Compound & Case & Method & Remark & Bader charge of the Zr atom [e] & Total Bader charge of the ligands [e] & Outward displacement of the Zr atom [Å] & Length of the Zr atom's shortest bond to the surface [Å] & Number of the Zr atom's remaining bonds to the surface \\
\hline
surface-fluorinated monoclinic ZrO2(-111) (F coverage: 18.0 atoms/nm²) & top Zr atom (originally bonded to 6 F; already out on the surface, 6.4 Å from its lattice site) carrying 4 HCOO (the surface has 4 F fewer), surface: rebuilt, cell area: 1.33 nm² & r2SCAN+rVV10 & the surface has many rebuilt forms, and lower ones may exist; the surface is metastable, as it has a lower form & 2.81 & -2.70 & 0.36 & 2.14 & 1 \\